Simulation summary

crystal  symmetry  case  method  remark  result
clean Cu₂O(111)  -  ordered monolayer of the carboxylic acid C12H24O2 (R-COOH → RCOO* + H*, R = undecyl, H* on a surface anion), 4.84 molecules per nm², 3 per cell  r²SCAN+rVV10 on rev-vdW-DF2 geometries  this kind of calculation missed its lab check; such changes were mostly too negative; a non-stoichiometric surface may be more stable; not every molecule is bonded to the surface; protons moved, so the layer isn't quite the equation's product; includes a rearrangement of the surface  work function shift ΔΦ on coating (vacuum-level step, excluding band bending) -1.50 eV
monoclinic Ga₂O₃  -  Ga-site Bi (Bi_{Ga}), on the 4i site with 6 O neighbours at a mean 2.00 Å  G0W0 from r²SCAN + r²SCAN relaxation energies  spin-orbit coupling matters here, and is left out; the host's gap may be too narrow; not converged with the cell's size; not checked against measurements  trap level E_t − E_v (+/2+) 2.06 eV; trap level E_t − E_v (0/+) 2.26 eV
am-InGaZnO₄  -  O atom (bonded to 1 In, 1 Ga and 2 Zn; to 1 In, 2 Ga and 1 Zn without the defect; 2.34 Å from the defect) at an O vacancy holding one H (charge -1; as H on metal; the missing O was bonded to 1 In, 1 Ga and 2 Zn; nearest metals Zn at 1.9 Å, Zn at 2.1 Å, In at 2.7 Å, Ga at 2.7 Å and Zn at 3.1 Å)  HSE06 on r²SCAN geometries  such values missed their lab check; a learned potential made the glass; metals trap two of the electrons, and in HSE06 such forms are almost never as stable as charge +1  nuclear quadrupole coupling constant C_Q of ¹⁷O 3.61 MHz
the gas-phase dissociative electron attachment e⁻ + C3H6 → allyl⁻ + H  -  parent molecule: propene, allyl: allyl radical  B2GP-PLYP-D3(BJ)//ωB97X-D3(BJ)  not checked against measurements  thermodynamic threshold (T = 0 K) 3.18 eV
the aqueous cleavage of the Si-Cl bond of Si(OSiH3)2(OH)-Cl (a cluster model of SiO2 with leftover Cl) by HF2⁻  -  3 further explicit waters, etchant at 1 mol/L, direct path with no adduct  ωB97M-V/C-PCM//B3LYP-D4  this method missed its lab check  ΔG(separated reactants → reactant complex) at 25 °C 19.7 kJ mol⁻¹; Gibbs energy at 25 °C of the activated complex (forming Si···F, breaking Si···Cl) minus that of the isolated reactants 36.1 kJ mol⁻¹; ΔG(separated reactants → product complex) at 25 °C -57.0 kJ mol⁻¹
aqueous conversion of [Cu(C7H3NO4)(H2O)]⁻ (distorted T-shaped, singlet, ligand bound by 1 carboxyl O and 1 ring N) to [Cu(C7H3NO4)(H2O)]⁻ (square planar, singlet, ligand bound by 2 carboxyl O and 1 ring N)  -  ligand, in any protonation state: dipicolinate  LC-ωPBE-D3(BJ)/SMD//B3LYP-D4 with no outer waters  not checked against measurements  standard Gibbs energy change (ΔG°, 25 °C) -2.1 kJ mol⁻¹
an isolated pair of neutral Be and Zn atoms  -  lowest electronic state found, classical scattering by the repulsive part of the potential, by centre-of-mass energy  scalar-relativistic LDA  not checked against measurements  cross section for momentum transfer at an energy of 100 eV 1.77 Å²; cross section for momentum transfer at an energy of 300 eV 0.943 Å²; cross section for momentum transfer at an energy of 1000 eV 0.395 Å²; cross section for momentum transfer at an energy of 3000 eV 0.156 Å²
the gas-phase dissociative electron attachment e⁻ + PCl2(OEt) → PCl2⁻ + OEt  -  -  CCSD(T)//ωB97X-D3(BJ)  not checked against measurements; a structure keeps a stray imaginary mode  thermodynamic threshold (T = 0 K) 2.17 eV
pre-reaction complex of the gas-phase reaction Si(CH₃)₃(OCH₃) + B(OH)(OSiH₃)₂ → Si(CH₃)₃(OB(OSiH₃)₂) + CH₃OH  -  singlet; second reactant: a molecular model of boron's hydroxyl; surface modeled: silica  ωB97X-D3(BJ)  -  silicon–oxygen distance for the bond that the reaction cleaves 1.68 angstrom; Si-O Mayer bond order (bond broken by the reaction) 0.98; hydrogen–oxygen distance for the bond that the reaction cleaves 0.98 angstrom; H-O Mayer bond order (bond broken by the reaction) 0.89; Si-O internuclear distance for the bond formed in going from reactants to products 3.84 angstrom; MBO(Si–O) for the bond formed during the reaction 0.00
Rh–Te pair (neutral atoms, isolated)  -  lowest electronic state found, relative to the separate atoms  scalar-relativistic PBE0  not checked against measurements  interaction energy at a separation of 0.8 Å 649.1 eV; interaction energy at a separation of 0.9 Å 407.9 eV; interaction energy at a separation of 1 Å 262.7 eV; interaction energy at a separation of 1.1 Å 170.7 eV; interaction energy at a separation of 1.2 Å 109.6 eV; interaction energy at a separation of 1.3 Å 69.51 eV
a-SiOCN (11 at.% H, Si₄₀O₄₀N₁₈C₁₀H₁₄ supercell)  -  reaction Si-N + H2 → Si-H + H-N of one molecule with one Si-N bond, at one 1.73 Å bond picked for a low transition state, with the attacked Si bonded to 2 O, 1 N and 1 C, and the leaving N to 3 Si at angles of 107° and 135° to the bond  rev-vdW-DF2 on r²SCAN+rVV10 geometries  the same calculation in r2SCAN+rVV10 missed its lab check on reaction energies; the glass is a bond-switching model; the attacked bond doesn't fully break  energy of reaction from the separated gas molecule and glass, negative when energetically favored 1.53 eV
otherwise H-terminated Si(110)  -  reaction GeH4(g) → GeH3* + H* (dissociative adsorption) at two bonded surface atoms (bare Si and bare Si), 1.25 nm² cell  RPBE//r²SCAN+rVV10  not checked against measurements  adsorption energy of the reactant before it reacts (negative values mean binding) 0.11 eV; product energy referenced to the separated reactants -1.79 eV
Hf-substituted perovskite SrTiO₃ (1 Hf on Ti sites per 4 formula units)  -  (110) film clamped to the lattice of SrRuO3, space group P1, pseudocubic axes a ≤ b  r²SCAN+rVV10  not checked against measurements; for one orientation of the dopants; the cell is polar, so this may be a frozen ferroelectric's response; omits the quantum motion that keeps real SrTiO3 non-polar; includes local shifts around the defects  P_ionic from formal oxidation states 9.6 μC cm⁻²
HfSiO₄  I4₁/amd, tetragonal  H at an interstitial site (Hᵢ), charge 0, spin 1/2, about C2 symmetry, nucleus: O with 1 Si at 1.63 Å and 2 Hf at 2.12 to 2.26 Å, 2.49 Å from the atom with the most spin, mean of 2 alike  r²SCAN on HSE06 geometries  this charge is never the stable one; in a test radical the isotropic part was over 25% off the all-electron value  ¹⁷O Fermi contact term -6.38 MHz; ¹⁷O axial hyperfine parameter b with A∥ = a + 2b -2.85 MHz
adsorbed CH₂CHCC on Cu(111)  -  -  RPBE//rev-vdW-DF2  the same calculation in rev-vdW-DF2 missed its lab check  reaction energy of formation from gaseous CH₄ and gaseous H₂ 7.05 eV
RhSi  Pnma, orthorhombic  O at an interstitial site (Oᵢ)  PBEsol + defect scattering theory  not checked against measurements; only the initial slope, as a whole at.% may add far less  average residual resistivity per at.% over crystal directions, dilute limit 162 μΩ cm per at.%
NbBe₃  R3̄m, rhombohedral  r2SCAN structure  HSE06 hybrid DFT  -  specific Sharvin conductance, (0001) plane 0.326 ×10¹⁵ S/m²; specific Sharvin conductance, (101̄0) plane 0.402 ×10¹⁵ S/m²; specific Sharvin conductance, (112̄0) plane 0.397 ×10¹⁵ S/m²; specific Sharvin conductance, (101̄1) plane 0.399 ×10¹⁵ S/m²
unpassivated Ir(111) surface  -  reaction NMe2* → MeN=CH2* + H* (ligand's decomposition on a metal; following HNMe2 → NMe2* + H), 1.02 nm² cell  rev-vdW-DF2//r²SCAN+rVV10  not checked against measurements  reaction energy (ΔE_rxn) -0.29 eV; reaction energy to the product at the most stable site found -0.39 eV
the product complex of the gas-phase ligand exchange TaCl5 + AlI3 → TaCl4I + AlClI2  -  singlet  ωB97M-V//ωB97X-D3(BJ)  not checked against measurements  enthalpy relative to the separated reactants at 298 K -86.5 kJ mol⁻¹
Ti  P6₃/mmc, hexagonal  1/3[1̄21̄0](101̄0) slip, under 2% tensile biaxial strain in the plane  r2SCAN meta-GGA  -  magnitude of the slip vector 2.995 angstrom
adsorbed AlH₃Br on W(110)  -  -  rev-vdW-DF2  -  nearest-neighbour Al_ads–W_surf distance 2.70 angstrom; nearest-neighbour H_ads–W_surf distance 1.81 angstrom; Al-Br bond length of the adsorbed species 2.27 angstrom; d_max(Al-H) within the adsorbate 1.84 angstrom
Ru(0001) with a terrace Cl density of 6.0 per nm²  -  etch step *RuO2 + *Cl → RuO2Cl(g) (the Ru is an adatom, and takes Cl from the terrace), 1.01 nm² cell  rev-vdW-DF2//r²SCAN+rVV10  not checked against measurements; the open-shell product is less sure  net reaction energy after product desorption 3.85 eV; energy to desorb the gaseous product 3.44 eV; energy to desorb the gaseous product from its lowest-energy adsorbed form found 3.87 eV
amorphous oxide of In and Zn in the atomic ratio 1:2  -  O atom (bonded to 3 In and 1 Zn; 3.31 Å from the defect) at interstitial H (charge -1; as H on metal; nearest metals Zn at 1.7 Å, Zn at 1.7 Å, Zn at 1.8 Å, Zn at 2.8 Å and In at 3.2 Å)  r2SCAN meta-GGA  not checked against measurements; a learned potential made the glass; it may ionize in a larger cell; usually not the lowest form at this charge; without the cell's charged background, about 0.2 eV higher per unit of positive charge; with the core hole its sign may differ  initial-state O 1s core-level shift (CLS) from the mean O binding energy in the defect-free film -0.16 eV; defect-induced initial-state shift in the O 1s binding energy of the same atom -0.10 eV
monoclinic ZrO2  P21/c  N on O's site next to interstitial H, in its lowest form at each charge  r2SCAN meta-GGA  not checked against measurements  trap level E_t − E_v (0/2+) 0.93 eV; shift per unit pressure of the (+2/0) defect level measured from the valence band edge, E_T − E_V -8 meV/GPa; pressure coefficient of the (+2/0) transition level relative to the conduction band, as depth below the CBM 8 meV/GPa
reaction Mo((CH3)3CN)2(N(CH3)2)2* → Mo((CH3)3CN)2(N(CH3)2)* + N(CH3)2* on Mo(110) precovered with 9.1 H per nm²  -  1.75 nm² cell  optB88-vdW//rev-vdW-DF2  the same calculation in rev-vdW-DF2 missed its lab check on clean surfaces' barriers  activation energy (E_a) relative to the adsorbed reactant state 0.66 eV; saddle-point energy with respect to the gaseous reactant -3.55 eV; difference in gas-referenced transition-state energy between the covered and clean surfaces (covered − clean) 0.46 eV
beta-Si3N4  P63/m  Re on Si's site  DD-RSH-CAM  a further charge may be stable; the carriers may be the host's own; a charge may not be stable  lowest stable charge state -5 e
wurtzite GaN  P63mc  C on Ga's site, in the growth that favours it most, with chemical potentials relative to the elements of 0 eV for C and -0.27 eV for Ga  r²SCAN with HSE06 band edges  not checked against measurements  formation energy at the VBM for charge state +1 2.65 eV; formation energy at the VBM for charge state -1 9.42 eV; energy of defect formation with the Fermi level at the gap centre 4.25 eV
CaHfO₃ perovskite  -  (001) film at +2% biaxial strain, space group P21/m, pseudocubic axes a ≤ b  DFT-LDA  not checked against measurements  unit-cell dimension a 4.016 angstrom; lattice constant b 4.016 angstrom; c-axis length 3.895 angstrom; cell volume divided by the number of formula units 62.79 Å3; mean bridging-anion bond angle between neighbouring octahedra 145.7 °; maximum angular distortion of the unit cell from 90° 2.1 °
gas-phase dissociative electron attachment e⁻ + SiH2(nPr) → SiH2⁻ + nPr  -  -  ωB97M-V//ωB97X-D3(BJ)  not checked against measurements  thermodynamic threshold (T = 0 K) 1.52 eV
single Cu atom on a freestanding h-BN sheet, one layer thick, with one N atom removed  -  -  r²SCAN+rVV10  not checked against measurements; leaving the opening costs more  out-of-plane diffusion barrier across the sheet from the top side, from the landing site 2.18 eV; out-of-plane diffusion barrier across the sheet from the bottom side, from the landing site 2.18 eV
amorphous phase of In-Ga-Zn-O with 1:2:1 cation stoichiometry  -  O atom (bonded to 1 In and 3 Ga; to 2 In and 2 Ga without the defect; 2.14 Å from the defect) at an O vacancy (charge +2; the missing O was bonded to 1 In and 2 Ga; nearest metals In at 1.8 Å, Ga at 1.9 Å, Ga at 2.2 Å, Ga at 3.5 Å and Zn at 3.7 Å)  HSE06 on r²SCAN geometries  such values missed their lab check; a learned potential made the glass; includes a lasting rearrangement of the glass  nuclear quadrupole coupling constant C_Q of ¹⁷O 3.23 MHz
rock salt AlN with Zn on 25% of the cation sites and Hf on 25% of the cation sites  -  stress-free, one quasi-random Al24Zn12Hf12N48 cell  HSE06 on r²SCAN+rVV10 geometries  this method missed its lab check  calculated energy band gap (counting any defect levels) 2.72 eV